am-InGaZnO4 with a surface OH concentration of 6.9 per nm², surface Ga atom (bonded to 3 O, and to N of the adsorbate; 1.2 Å below the adsorbate-free surface's top heavy atom) beside intact adsorbed Ga(NMe2)3, adsorbed at an areal density of 0.86/nm² | r²SCAN+rVV10 (remark: one small patch, and a learned potential made the glass; the surface is metastable, as it has a lower form; a bond of the surface opens) | d_min(Ga–O): 1.83 angstrom | d_max(Ga–O): 1.87 angstrom | interatomic distance of the Ga-N bond (substrate to adsorbate): 1.99 angstrom